[r2SCAN+rVV10] α-cristobalite SiO2(101) with a single-silanol density of 4.9 nm⁻², band of the Si-O stretch of OH bonded to Si (mixed with the rock of CH3 bonded to C; motion of the slab's own bonds; the higher in wavenumber of 2 such; 2 modes per cell) at the reacting site after the step O-SiMe3* + ZnEt2 → O-ZnEt* + SiMe3Et (earlier: SiMe3(NMe2) binds at O-H and loses NMe2 as HNMe2), 1.6 nm² per periodic cell (remark: such values missed their lab check in r2SCAN+rVV10; the product may have lower forms): harmonic wavenumber of the lowest mode in the band = 938 cm^-1, harmonic wave number of the uppermost mode in the band = 947 cm^-1